Crystal & Theory & Mass density [g/cm^3] & Decomposition energy ΔEd (compound minus competing phases) [meV per atom] & Cohesive energy [eV/atom] & Electronic density of states at the Fermi level N(EF) [per eV per atom] \\
\hline
alpha-PbMgNa2 & r2SCAN & 4.05 & -32 & 1.92 & 0.02 \\